elementary step CH3OH* → CH2OH* + H* on (CH3)3CN-covered Mo(321) with 3.0 preadsorbed (CH3)3CN per nm², 1.67 nm² cell; optB88-vdW//rev-vdW-DF2 (remark: the same calculation in rev-vdW-DF2 missed its lab check on clean surfaces' barriers; the layer has a lower arrangement that the search missed; the layer rearranges into a higher form than its reference, and a lower one may exist; the search may have missed a lower arrangement of the layer; any barrier to entering the layer is left out); transition-state energy referenced to the vapour-phase reactant 0.00 eV
elementary step Ru(PF3)5* → Ru(PF3)4* + PF3* on Ru(0001) in the presence of 1.9 preadsorbed PF3 per nm², 1.59 nm² cell; rev-vdW-DF2 (remark: this method missed its lab check on clean surfaces' barriers; any barrier to entering the layer is left out; the saddle is mainly another motion than the bond's breaking; further bonds break past the saddle); transition-state energy referenced to the vapour-phase reactant -0.27 eV
surface reaction Rh(acac)3(ads) → Rh(acac)2(ads) + acac(ads) on Rh(211) at an initial B coverage of 11.2 nm⁻², 1.78 nm² cell, acac: acetylacetonate; RPBE//rev-vdW-DF2 (remark: DFT didn't follow the whole path); transition-state energy referenced to the vapour-phase reactant 2.56 eV